Calculated properties

With r²SCAN+rVV10, we obtain for CaY6Se8 (Fm-3m, #225) a bulk modulus of 74 GPa.

Calculations on ScTiCo2 (P4/mmm, #123) with r2SCAN yield a bulk modulus of 130 GPa.

With r2SCAN, we obtain for HfTaAlC (P-6m2) a bulk modulus of 177 GPa.

With r2SCAN, we obtain for TbPd2Ga (Pnma, #62) a bulk modulus of 119 GPa.

With r²SCAN+rVV10, we obtain for MnCr4Te8 (R-3m) a bulk modulus of 42 GPa.

With r2SCAN, we obtain for LuNi2Ge2 (I4/mmm, #139) a bulk modulus of 135 GPa.

Calculations on ZnPt3O8 (R-3m, #166) with r²SCAN+rVV10 yield a bulk modulus of 87 GPa.

With r2SCAN, we obtain for CaLaC4 (C2/m, #12) a bulk modulus of 76 GPa.